free-standing ZrO2 slab (parent phase: monoclinic P21/c, orientation: (-111), cation layers: 6), unpassivated, 44 Å² surface cell containing 2 Ga_Zr and 1 oxygen vacancy, dopants mid-slab by PBEsol on r2SCAN+rVV10 geometries (remark: not checked against measurements) -> dopant solution energy per Ga atom, β-Ga2O3 consumed and monoclinic ZrO2 released 1.223 eV per Ga, magnitude of the dopant-induced change in the vacuum potential step across the slab 0.09 eV